Calculated properties

| compound | system | method | remark | zero-point energy contribution to the sublimation enthalpy [kJ mol⁻¹] |
|---|---|---|---|---|
| reaction (1/3) Os₃(CO)₁₂(cr) → OsC₄O₄(g) | molecular crystal, space group P21/c, 4 formula units per primitive cell | rev-vdW-DF2 | this method missed its lab check on differences between like compounds | -5.6 |
| solid Co(tBu-amd)2 | molecular crystal, space group Aea2, 2 formula units per primitive cell | rev-vdW-DF2 | this method missed its lab check on differences between like compounds | -6.1 |
| sublimation Zn2(S2CNEt2)2(Et)2(s) → Zn2(S2CNEt2)2(Et)2(g) | molecular crystal, space group P21/c, 2 formula units per primitive cell | rev-vdW-DF2 | this method missed its lab check on differences between like compounds | -1.9 |
| solid SbI3 | molecular crystal, space group R-3, 2 formula units per primitive cell | rev-vdW-DF2 | this method missed its lab check on differences between like compounds; the crystal's bond lengths may be wrong, to judge by measurements | -1.0 |